First-principles data

crystal, space group, method, states at the Fermi level per eV per atom of its element (V 3d), states at the Fermi level per eV per atom of its element (Rh 4d), states at the Fermi level per eV per atom of its element (Pt 5d)
VRh4Pt, Cmmm, r2SCAN meta-GGA, 0.59, 0.72, 0.39